First-principles data

Crystal  Symmetry  Theory  Result
HfZr8 intermetallic  No. 191  r²SCAN  volume-specific absorption cross-section σ_abs/V of a small sphere in H₂O (400–700 nm) 11 μm²/μm³; volume-specific absorption cross-section σ_abs/V of a small sphere in H₂O (700–1350 nm) 4.5 μm²/μm³
Y7Fe4C9 (yttrium iron carbide)  No. 12  r²SCAN  plasma energy 1.47 eV; root-mean-square Fermi velocity 2.92 ×10⁵ m/s; figure of merit ρ0λ 69.8 ×10⁻¹⁶ Ω m²; smallest principal plasma frequency 0.77 eV; highest plasma frequency ωp in any direction 2.13 eV; figure of merit ρλ along the optimal transport axis 35.4 ×10⁻¹⁶ Ω m²